When Al4AuErGe2 [R-3m] is calculated with r2SCAN meta-GGA, the V/N is 19.5 A^3/atom.

We ran HSE06+D3 on Hg5Te4S [R3m] and found that its V/N is 31.7 A^3/atom.